Relaxed structures from a DFT study of these cases:
- an O vacancy with added F near the interface of amorphous Al2O3 on β-Ga2O3(-201)
- an O vacancy near the interface of amorphous Al2O3 on β-Ga2O3(-201)

They can include metastable forms and reference structures, such as a clean host or a free molecule. Learned potentials proposed many of the starting structures, and made any amorphous part.

A periodic cell (Al48FGa60O161, charge +1), relaxed in r2SCAN:
270
Lattice="10.5862 0 0 0.3246 10.5813 0 0 0 25.3893" pbc="T T T"
Al 0.425 9.932 0.034
Ga 5.947 8.681 0.139
Ga 3.656 6.645 0.243
Ga 9.856 2.243 0.35
Ga 7.8 0.141 0.418
Ga 1.664 4.22 0.477
O 3.358 4.845 0.82
O 5.43 6.933 0.773
O 7.59 9.069 1.027
O 0.958 2.651 1.091
O 0.376 5.508 1.072
O 4.749 9.955 1.101
O 9.566 0.459 1.167
O 3.865 1.907 1.247
O 6.183 4.018 1.169
O 8.368 6.129 1.161
O 6.638 1.436 1.257
O 2.588 7.697 1.28
O 10.469 8.488 1.299
O 1.829 10.425 1.31
O 8.779 3.384 1.382
Ga 6.443 5.878 2.021
Ga 4.329 3.756 2.093
Ga 2.065 1.592 2.238
Ga 8.677 8.02 2.185
Ga 3.196 9.273 2.174
Ga 1.024 7.186 2.25
Ga 5.055 0.789 2.428
Ga 7.258 2.895 2.491
Ga 9.368 4.944 2.477
Ga 10.832 10.108 2.631
O 4.927 5.306 3.123
O 7.109 7.355 3.145
O 2.748 3.208 3.152
O 3.308 0.375 3.299
O 5.498 2.517 3.336
O 9.888 6.713 3.254
O 7.662 4.63 3.357
O 2.068 6.026 3.417
O 4.283 8.18 3.406
O 1.483 8.827 3.402
O 9.249 9.441 3.446
O 0.618 1.069 3.484
O 6.453 10.247 3.498
O 8.325 1.756 3.585
O 10.515 3.921 3.551
Ga 3.778 6.491 3.958
Ga 5.981 8.528 4.013
Ga 10.005 2.26 4.146
Ga 1.65 4.356 4.066
Ga 7.789 0.095 4.152
Ga 9.767 6.878 5.13
Ga 3.211 0.511 5.159
Ga 5.394 2.64 5.198
Ga 7.574 4.763 5.21
Ga 1.397 8.948 5.247
O 4.914 0.948 5.713
O 7.093 3.073 5.742
O 9.282 5.2 5.717
O 0.866 7.27 5.731
O 3.085 9.42 5.745
O 2.08 1.712 5.948
O 4.239 3.84 5.925
O 1.505 4.482 5.926
O 6.423 5.962 5.931
O 3.679 6.601 5.86
O 8.623 8.056 5.936
O 5.876 8.705 5.893
O 7.703 0.256 5.99
O 9.887 2.386 5.99
O 10.81 10.164 5.969
Ga 4.872 5.378 6.93
Ga 1.919 6.228 6.948
Ga 7.071 7.486 6.948
Ga 4.12 8.345 6.941
Ga 0.526 1.13 6.97
Ga 8.128 2.023 7.007
Ga 2.701 3.246 6.958
Ga 10.31 4.139 6.98
Ga 9.253 9.585 6.974
Ga 6.277 10.477 6.972
O 9.346 0.774 7.991
O 6.573 1.438 8
O 0.948 2.891 7.976
O 8.755 3.567 8.003
O 3.129 5.013 7.967
O 0.372 5.656 7.995
O 5.305 7.119 7.967
O 2.55 7.772 7.95
O 7.486 9.226 7.981
O 4.74 9.884 7.975
O 1.569 0.064 8.205
O 3.748 2.187 8.195
O 5.916 4.316 8.192
O 8.108 6.422 8.196
O 10.295 8.524 8.206
Ga 3.268 0.502 8.752
Ga 5.43 2.642 8.774
Ga 7.601 4.76 8.784
Ga 9.8 6.848 8.774
Ga 1.408 8.96 8.755
Ga 9.242 0.906 9.842
Ga 0.846 3.021 9.83
Ga 3.028 5.136 9.83
Ga 5.228 7.243 9.835
Ga 7.392 9.358 9.843
O 0.353 1.345 10.402
O 2.538 3.458 10.399
O 4.712 5.577 10.41
O 6.916 7.68 10.417
O 9.083 9.808 10.403
O 3.168 0.634 10.617
O 8.089 2.106 10.618
O 5.339 2.767 10.639
O 10.271 4.22 10.585
O 7.515 4.89 10.649
O 1.882 6.328 10.633
O 9.714 6.988 10.643
O 4.058 8.436 10.599
O 1.302 9.086 10.618
O 6.23 10.57 10.593
Ga 1.403 0.272 11.613
Ga 6.53 1.521 11.622
Ga 3.584 2.401 11.648
Ga 8.721 3.655 11.616
Ga 0.313 5.738 11.62
Ga 2.518 7.862 11.62
Ga 10.129 8.735 11.633
Ga 4.697 9.976 11.606
Ga 5.745 4.527 11.674
Ga 7.936 6.628 11.718
O 2.041 1.799 12.642
O 10.758 10.277 12.631
O 4.792 1.175 12.706
O 6.986 3.305 12.708
O 4.18 3.948 12.654
O 9.198 5.37 12.711
O 6.339 6.071 12.656
O 0.759 7.518 12.73
O 8.593 8.177 12.665
O 2.925 9.609 12.652
O 7.561 0.446 12.822
O 9.77 2.583 12.82
O 1.346 4.688 12.846
O 5.724 8.912 12.825
O 3.505 6.856 12.953
Ga 9.253 0.908 13.304
Ga 0.879 3.003 13.369
Ga 3.028 5.146 13.43
Ga 7.413 9.338 13.427
Ga 5.213 7.277 13.468
Al 2.861 9.763 14.41
Al 4.742 1.229 14.503
Al 6.94 3.408 14.489
Al 9.197 5.425 14.53
Al 0.73 7.563 14.494
O 6.358 1.813 15.013
O 4.481 10.197 14.96
O 1.373 0.305 15.129
O 8.623 3.784 15.074
O 0.232 5.989 15.109
O 7.969 6.467 15.059
O 2.24 8.255 15.143
O 9.135 0.949 15.176
O 0.808 2.958 15.219
O 5.687 4.513 15.181
F 10.279 8.884 15.164
O 7.194 9.634 15.211
O 3.599 2.344 15.342
O 2.921 5.088 15.255
O 5.394 7.399 15.334
Al 6.499 6.048 15.812
Al 7.32 0.631 16.026
Al 1.966 1.783 15.998
Al 4.11 3.939 16.071
Al 10.687 10.468 16.074
Al 9.721 2.773 16.208
Al 5.652 9.081 16.152
Al 1.392 5.165 16.429
Al 2.39 8.331 16.944
O 5.703 0.181 17.081
O 0.162 1.423 17.118
O 8.044 2.242 17.2
O 10.492 4.216 17.192
O 3.987 9.074 17.273
O 8.813 10.332 17.29
O 2.64 4.165 17.409
O 6.941 5.283 17.354
O 1.53 6.81 17.355
O 1.077 9.511 17.374
O 2.662 1.07 17.546
O 6.719 8.161 17.523
O 5.089 3.591 17.665
Al 4.148 0.16 17.91
O 9.319 7.243 17.893
Al 8.397 8.757 17.913
Al 6.929 3.505 18.072
Al 1.137 0.459 18.27
Al 8.169 5.95 18.38
Al 7.943 0.993 18.661
Al 3.78 4.138 18.723
Al 0.426 7.367 18.783
Al 10.225 4.126 18.924
O 8.466 4.285 18.985
O 6.592 2.035 19.189
Al 6.394 8.167 19.278
O 7.683 9.403 19.52
O 10.747 5.727 19.605
O 4.393 0.447 19.677
O 4.108 5.572 19.705
O 2.029 7.898 19.673
O 7.352 6.722 19.759
O 4.749 8.351 19.794
O 1.149 0.183 19.941
O 9.104 0.742 19.895
O 0.454 2.883 19.866
O 10.274 8.642 19.867
O 3.466 2.947 19.997
Al 3.495 7.151 20.223
Al 5.187 2.102 20.308
Al 1.928 3.08 20.842
Al 4.324 9.773 20.843
Al 10.516 1.303 20.915
Al 1.179 9.14 20.876
Al 9.024 9.632 20.858
O 5.782 3.737 21.012
Al 4.979 5.293 21.392
Al 0.29 5.795 21.364
Al 7.935 6.472 21.433
O 1.643 4.655 21.709
O 9.196 5.224 21.847
O 2.851 9.444 21.805
O 4.019 6.839 21.876
O 8.609 8.026 21.907
O 10.561 10.249 21.896
O 5.355 1.478 21.991
O 1.551 1.821 21.961
O 0.847 7.329 22.009
O 6.349 6.253 22.109
O 5.526 9.317 22.055
O 9.469 2.21 22.233
O 8.1 10.561 22.255
Al 6.128 0.07 22.753
Al 5.579 3.133 22.803
O 4.253 4.391 22.804
Al 8.858 3.722 22.918
Al 5.437 7.656 22.863
Al 9.216 0.65 23.217
Al 2.62 4.755 23.218
O 7.166 3.706 23.513
Al 3.059 9.417 23.604
Al 1.709 1.719 23.696
Al 8.597 8.271 23.674
Al 0.945 7.366 23.751
O 6.887 7.972 23.99
O 3.03 0.536 24.114
O 2.026 3.399 24.175
O 2.165 6.143 24.229
O 9.829 7.023 24.236
O 4.242 8.187 24.203
O 0.205 1.016 24.349
O 1.48 8.951 24.268
O 5.255 2.409 24.431
O 9.742 4.138 24.404
O 9.375 9.722 24.373
O 6.181 10.494 24.5
O 8.234 1.654 24.656
Al 4.471 0.963 25.164
Al 6.804 2.874 25.176
Al 9.559 5.64 25.303

A periodic cell (Al48FGa60O161, charge +1), relaxed in HSE06:
270
Lattice="10.5862 0 0 0.3246 10.5813 0 0 0 25.3893" pbc="T T T"
Al 0.45 9.942 0.027
Ga 5.962 8.691 0.119
Ga 3.665 6.662 0.223
Ga 7.822 0.153 0.419
Ga 9.867 2.255 0.354
Ga 1.676 4.239 0.443
O 3.364 4.86 0.812
O 5.438 6.949 0.768
O 7.601 9.082 1.021
O 0.978 2.67 1.074
O 0.39 5.521 1.067
O 4.757 9.96 1.101
O 9.584 0.471 1.169
O 3.877 1.914 1.242
O 6.199 4.023 1.161
O 8.386 6.139 1.165
O 6.646 1.442 1.259
O 2.603 7.698 1.29
O 10.48 8.498 1.312
O 1.838 10.431 1.318
O 8.806 3.39 1.41
Ga 6.444 5.894 2.01
Ga 4.331 3.768 2.08
Ga 2.068 1.606 2.232
Ga 1.031 7.195 2.248
Ga 8.682 8.033 2.182
Ga 3.208 9.283 2.162
Ga 5.061 0.799 2.416
Ga 7.263 2.906 2.479
Ga 9.372 4.952 2.476
Ga 10.837 10.114 2.626
O 4.927 5.32 3.112
O 7.108 7.37 3.14
O 2.752 3.22 3.151
O 3.31 0.39 3.298
O 5.501 2.528 3.335
O 9.889 6.72 3.261
O 7.663 4.64 3.362
O 2.067 6.037 3.432
O 4.281 8.192 3.419
O 1.478 8.837 3.41
O 9.247 9.459 3.445
O 0.614 1.085 3.479
O 6.449 10.261 3.509
O 8.318 1.772 3.602
O 10.515 3.934 3.57
Ga 3.779 6.501 3.953
Ga 5.981 8.541 4.009
Ga 10.001 2.271 4.147
Ga 1.652 4.363 4.066
Ga 7.787 0.108 4.153
Ga 9.765 6.875 5.133
Ga 3.202 0.514 5.155
Ga 5.387 2.641 5.193
Ga 7.569 4.762 5.209
Ga 1.389 8.948 5.249
O 4.9 0.956 5.72
O 9.271 5.204 5.733
O 0.857 7.276 5.746
O 7.079 3.079 5.757
O 3.072 9.428 5.753
O 1.504 4.481 5.936
O 3.678 6.599 5.866
O 5.871 8.701 5.897
O 7.694 0.252 5.997
O 2.076 1.704 5.977
O 9.88 2.386 6
O 4.24 3.83 5.955
O 6.424 5.95 5.962
O 8.623 8.044 5.962
O 10.807 10.156 5.998
Ga 4.862 5.376 6.94
Ga 4.108 8.346 6.939
Ga 0.512 1.131 6.981
Ga 8.113 2.024 7.013
Ga 2.69 3.246 6.969
Ga 10.297 4.139 6.987
Ga 1.909 6.228 6.955
Ga 7.062 7.485 6.955
Ga 9.24 9.584 6.981
Ga 6.262 10.479 6.972
O 9.322 0.777 8.006
O 6.553 1.442 8.006
O 0.925 2.899 7.998
O 8.737 3.57 8.016
O 3.115 5.02 7.987
O 0.355 5.658 8.004
O 5.286 7.123 7.981
O 2.533 7.778 7.954
O 7.464 9.226 7.992
O 4.721 9.89 7.977
O 1.546 0.068 8.232
O 3.727 2.192 8.223
O 5.897 4.322 8.228
O 8.087 6.426 8.232
O 10.272 8.526 8.235
Ga 3.248 0.504 8.757
Ga 5.412 2.643 8.785
Ga 7.584 4.76 8.801
Ga 9.785 6.847 8.784
Ga 1.389 8.96 8.76
Ga 3.006 5.133 9.848
Ga 5.198 7.239 9.841
Ga 7.361 9.353 9.847
Ga 9.211 0.901 9.854
Ga 0.807 3.026 9.851
O 0.314 1.35 10.425
O 2.5 3.462 10.417
O 4.687 5.582 10.447
O 6.878 7.682 10.444
O 9.045 9.806 10.424
O 3.137 0.625 10.629
O 10.235 4.213 10.649
O 4.037 8.422 10.633
O 1.276 9.076 10.631
O 6.206 10.552 10.627
O 8.061 2.09 10.658
O 5.313 2.759 10.656
O 7.492 4.884 10.679
O 1.855 6.314 10.665
O 9.69 6.977 10.664
Ga 1.369 0.267 11.624
Ga 6.492 1.513 11.639
Ga 2.486 7.855 11.633
Ga 10.1 8.728 11.639
Ga 4.657 9.974 11.623
Ga 3.546 2.397 11.657
Ga 8.677 3.643 11.658
Ga 5.719 4.52 11.705
Ga 0.282 5.738 11.658
Ga 7.91 6.622 11.717
O 1.994 1.801 12.646
O 10.718 10.266 12.634
O 4.745 1.167 12.718
O 6.946 3.295 12.742
O 4.148 3.942 12.665
O 6.337 6.063 12.716
O 8.56 8.168 12.683
O 2.885 9.605 12.674
O 9.131 5.419 12.791
O 0.727 7.517 12.757
O 7.517 0.439 12.86
O 9.713 2.584 12.865
O 1.304 4.681 12.874
O 5.682 8.91 12.858
O 3.46 6.839 12.971
Ga 9.225 0.893 13.321
Ga 0.831 2.996 13.392
Ga 2.99 5.125 13.447
Ga 7.372 9.335 13.405
Ga 5.165 7.262 13.464
Al 2.805 9.758 14.435
Al 4.687 1.22 14.513
Al 6.897 3.378 14.528
Al 0.736 7.528 14.516
Al 9.136 5.513 14.605
O 6.318 1.756 15.006
O 4.458 10.168 14.952
O 8.544 3.887 15.112
O 0.197 5.981 15.126
O 1.297 0.257 15.162
O 9.101 0.933 15.172
O 0.747 2.916 15.23
O 5.677 4.524 15.208
O 2.197 8.253 15.176
O 2.884 5.05 15.264
O 5.348 7.371 15.318
F 10.136 8.744 15.277
O 7.299 9.451 15.266
O 3.546 2.316 15.36
O 8.029 6.71 15.354
Al 6.437 6.055 15.91
Al 1.887 1.734 16.009
Al 7.329 0.651 16.093
Al 4.071 3.907 16.108
Al 9.665 2.77 16.233
Al 5.528 9.055 16.168
Al 10.541 10.454 16.208
Al 1.382 5.155 16.468
Al 8.304 8.303 16.559
Al 2.337 8.33 16.997
O 5.668 0.119 17.058
O 0.115 1.41 17.145
O 7.995 2.194 17.1
O 10.494 4.192 17.197
O 8.786 10.114 17.169
O 1.483 6.804 17.338
O 3.943 9.07 17.263
O 2.667 4.19 17.435
O 6.936 5.253 17.389
O 6.682 8.092 17.387
O 1.022 9.492 17.417
O 2.614 1.043 17.545
O 5.098 3.532 17.667
O 9.285 7.221 17.7
Al 4.111 0.156 17.922
Al 6.971 3.399 18.089
Al 1.091 0.451 18.301
Al 8.201 5.943 18.378
Al 3.82 4.129 18.739
Al 0.32 7.42 18.712
Al 7.784 0.579 18.82
Al 10.214 4.109 18.93
O 8.461 4.248 18.965
O 6.607 1.93 19.172
Al 6.597 8.279 19.165
O 10.672 5.758 19.56
O 2.091 7.916 19.599
O 4.365 0.453 19.667
O 4.16 5.579 19.669
O 7.474 6.812 19.728
O 4.896 8.358 19.726
O 7.551 9.65 19.673
O 9.146 0.7 19.867
O 0.463 2.879 19.857
O 10.294 8.597 19.915
O 1.165 0.174 19.959
O 3.475 2.947 20.001
Al 3.588 7.188 20.135
Al 5.201 2.081 20.294
Al 1.93 3.077 20.831
Al 4.392 9.733 20.808
Al 10.519 1.283 20.912
Al 1.215 9.11 20.856
Al 9.05 9.619 20.865
O 5.794 3.729 20.974
Al 0.304 5.824 21.317
Al 5.011 5.306 21.353
Al 7.972 6.502 21.411
O 1.648 4.669 21.668
O 9.221 5.239 21.835
O 4.072 6.868 21.809
O 2.898 9.426 21.768
O 8.634 8.042 21.918
O 10.584 10.247 21.908
O 5.388 1.481 21.979
O 1.555 1.83 21.957
O 0.893 7.331 21.993
O 6.388 6.253 22.074
O 5.534 9.329 22.078
O 9.48 2.214 22.233
O 8.133 10.558 22.306
Al 6.151 0.076 22.753
Al 5.591 3.14 22.774
O 4.269 4.409 22.766
Al 5.468 7.658 22.83
Al 8.873 3.734 22.909
Al 9.246 0.654 23.219
Al 2.631 4.767 23.175
O 7.176 3.7 23.494
Al 3.091 9.417 23.565
Al 1.721 1.726 23.684
Al 0.967 7.378 23.731
Al 8.615 8.3 23.671
O 6.906 7.977 23.981
O 3.042 0.539 24.1
O 2.037 3.416 24.147
O 2.183 6.144 24.208
O 9.853 7.045 24.231
O 4.257 8.17 24.184
O 1.512 8.957 24.259
O 0.223 1.029 24.355
O 5.26 2.42 24.412
O 9.734 4.159 24.407
O 9.403 9.733 24.394
O 6.186 10.503 24.501
O 8.251 1.674 24.676
Al 4.479 0.973 25.149
Al 6.808 2.877 25.154
Al 9.575 5.665 25.298
